Calculated properties

Sr2Cu2CoAlO7 (Ima2)
functional: r2SCAN
average spin moment per Cu atom including induced moments: 0.73 μ_B
average spin moment per Co atom including induced moments: 3.84 μ_B